Simulation summary

According to revTPSS, a 2D slab of GeSb2Se2Te2 (remark: doubtful) has an E_vac − E_VBM of 4.66 eV.
According to GGA-PBEsol, a thin (11-20)-oriented layer of Cd2PCl (film thickness ~9 Å, plane indexed on the ordered lattice, Bi replacing the outermost P atoms) has an E_vac − E_VBM of 4.77 eV.
According to GGA-PBE, a sheet of WMoS3Se [Cm] (1 layer) (remark: doubtful) has an E_vac − E_VBM of 5.87 eV.
At the DFT-LDA level, a (110) film of GaBi (about 9 Å thick, with Sb for the outermost Bi) shows an E_vac − E_VBM of 4.63 eV.
At the PBE+D3(BJ) level, the (11-20) surface plane of InAlSbBi [R3m] (thickness t = 9.2 Å) shows an E_vac − E_VBM of 4.29 eV.
At the GGA-PBEsol level, As substituting for C in a sheet of C (1 in 32) (remark: doubtful) shows an E_vac − E_VBM of 4.31 eV.
According to MS2, a 2D slab of SnSSe [P63mc] (1 layer thick) (remark: doubtful) has an E_vac − E_VBM of 6.58 eV.
At the GGA-PBE level, the (1 0 0) surface plane of In3Al2P5 [I-4m2] (thickness t = 8.1 Å) shows an E_vac − E_VBM of 5.36 eV.
At the HSE06@PBE level, a 2D slab of WMoO6 [Pmn21] (thickness of 2 layers) shows an E_vac − E_VBM of 9.95 eV.
At the HSE06@PBE level, the (11-20) surface plane of Al2PAs [P3m1] (thickness t = 7.9 Å) shows an E_vac − E_VBM of 6.08 eV.
At the GGA-PBE level, the (11-20) surface of Ga3Al2As5 [R3m] (4.1 Å film) shows an E_vac − E_VBM of 5.40 eV.
At the RPBE level, the (0 0 1) surface plane of tetragonal gamma-LiAlO2 (thickness t = 14.1 Å) shows an E_vac − E_VBM of 6.21 eV.
At the GGA-PBEsol level, the (1 1 0) surface plane of CuScSe2 [I-42d] (thickness t = 6.0 Å) shows an E_vac − E_VBM of 5.40 eV.
At the GGA-PBE level, the (1 0 0) surface plane of LaSi2NbO8 [I-4m2] (thickness t = 6.9 Å) shows an E_vac − E_VBM of 7.17 eV.
At the AM05 level, the (1 1 0) surface plane of thortveitite-type Lu2Si2O7 (thickness t = 5.3 Å) shows an E_vac − E_VBM of 6.24 eV.
According to GGA-PBE, the (1 1 0) surface plane of Pt3NiS4 [Pmmm] (thickness t = 14.9 Å) has an E_vac − E_VBM of 5.37 eV.